zinc-blende CdTe [F-43m], interstitial Si / HSE06 (remark: the guest may have taken a host atom's site) / distance from the Si atom to its nearest neighbour, Te (charge +4): 2.54 Å
BiSbTe3 [P2/m], Si on Sb's site, an ordered alloy / DD-RSH-CAM / distance from the Si atom to its nearest neighbour, Te (charge +1): 2.55 Å / displacement of the Si atom from the lattice site (charge +1): 0.79 Å / distance from the Si atom to its nearest neighbour, Te (charge -1): 2.76 Å / displacement of the Si atom from the lattice site (charge -1): 0.03 Å